Computed values

Formula, Symmetry, Method, Result
Y12Ni6In, Im-3, DFT (r2SCAN), elastic constant (C11) 103 GPa; elastic constant (C12) 38.0 GPa; elastic constant (C44) 27.6 GPa
Y3InAl, Cmcm, DFT (r2SCAN), elastic constant (C44) 53.3 GPa; elastic constant (C55) 34.3 GPa; elastic constant (C66) 53.4 GPa